Computed values

Formula  Symmetry  Theory  Magnetization M [μB/atom]
tetragonal CrFeNi2  P42/mmc, #131  r²SCAN  0.20
tetragonal Na5Mn6Sb4As2  I4/mmm, #139  PBE  0.00
cubic K2NaAlF6  Fm-3m, #225  r2SCAN+rVV10  0.00
cubic ScCrRh6C  F-43m, #216  PBE  0.22